Calculated properties

Crystal  Space group  Case  Theory  Result
Fe2SiSe4  Pnma  -  r2SCAN+rVV10  ρ_calc 5.16 g/cm^3; ΔE vs. competing phases 54 meV per atom; atomization energy per atom 4.02 eV per atom
RbVSe2  Fddd  no spin  r2SCAN+rVV10  mean atomic volume 29.5 Å3/atom
Ba3AlO  Pm-3m  -  r2SCAN+rVV10  largest site-resolved magnetic moment 0.31 μ_B; magnetisation μ0M 0.05 T; magnitude of the spin polarization at the Fermi level 39 %; energy change from FM to the most stable non-FM ordering 6 meV per magnetic atom
GdAl3  Pm-3m  -  r2SCAN meta-GGA  largest site-resolved magnetic moment 7.19 μ_B; magnetisation μ0M 0.00 T; magnitude of the spin polarization at the Fermi level 0.0 %; energy change from FM to the most stable non-FM ordering -49.7 meV per magnetic atom